DFT results

MnSi2 in I4/mmm was studied in r²SCAN, where its net magnetization equals 0.0 μ_B/atom.